Calculated properties

We ran r²SCAN+rVV10 on a polar o-phase (Pca21) HfO2 (010) film with 6 layers of metal ions and vacuum on both sides (polar c axis, 1 O adsorbed as peroxide per 26 Å² cell on each surface) (remark: not checked against measurements; rough) and found that its energy of an S = 1 state with respect to the S = 0 state is 3.9 eV.